Computed values

Within r2SCAN+rVV10, the interface between Mg (0001) and baddeleyite-structured HfO2 (−111) (remark: this method failed its lab check) is found to have a W_sep of 1.02 J/m^2, an interfacial work of adhesion (bounded above by 2γ of the metal) of 1.02 J/m^2 and a contact angle of 57 °.
Within r2SCAN+rVV10, LaNi2 (100) (Fd-3m) on HfO2 (100) (Pca2_1) (remark: this method failed a lab check: work of separation) is found to have a W_sep of 2.00 J/m^2.
Within r2SCAN+rVV10, Ga2O3 (0001) (R-3c) on Na2Te (111) (Fm-3m) is found to have a W_sep of 1.48 J/m^2, a closest atomic contact across the interface of 2.34 Å and a dipole potential step across the interface of 2.51 eV.
Zn3Mo2O9 (10-2) (P2_1/m) on ZnSiO3 (110) (C2/c) was studied in r2SCAN+rVV10, where its W_sep equals 0.95 J/m^2, its closest atomic contact across the interface equals 1.89 Å and its dipole potential step across the interface equals -0.50 eV.